Task: estimate the DFT-HSE06 result for F2 H2 Si1 (space group P-43m).
Answer: calculated least direct gap 7.62 eV

Task: estimate the DD-r2SCANH with spin-orbit coupling result for F6 Na2 Th1 (space group P321).
Answer: calculated band gap 12.3 eV

Task: estimate the r2SCAN+U result for F6 Fe2 Ni1 (space group C2/m).
Answer: volume 11 Å³ per atom

Task: estimate the DFT-HSE06 result for Cu3 Hf1 Li1 S4 (space group R3m).
Answer: calculated band gap 0.0 eV

Task: estimate the DFT-r2SCAN result for Al8 Fe4 Sm1 (space group I4/mmm).
Answer: volume 15 Å³ per atom

Measurements on Ni2MnGa (14M martensite) find a saturation magnetisation of 0.603 T (nominal composition). Measurements on Ni2MnGa (L2_1 austenite, Fm-3m) find an ordered moment of 3.84 μB (for Mn, neutron diffraction).
Task: estimate the DFT-r2SCAN result for five-layered modulated Ni2MnGa martensite (space group C2/m).
Answer: largest atomic moment 3.61 μB, magnetisation 1.12 T, size of the spin polarisation at Fermi level 14 % and lead of parallel spins over the best other order 22 meV per magnetic atom

Q: What does PBEsol+DMFT at 600 K, paramagnetic give for Li1 N1 Ni1 (space group P-6m2) (double counting: following, kelvin: 600)?
A: The paramagnet's gap by DMFT is 0.0 eV, the mass enhancement by DMFT is 1.3, the electronic heat capacity coefficient γ by DMFT, per formula unit is 4.6 mJ/(mol K²), the paramagnet's largest lasting local moment along one axis by DMFT is 0.1 μB and the largest instantaneous local moment along one axis by DMFT is 1.10 μB.

Q: What does DFT-r2SCAN give for Li4GdLuIn2 (space group P4/mmm)?
A: The volume is 20 Å³ per atom.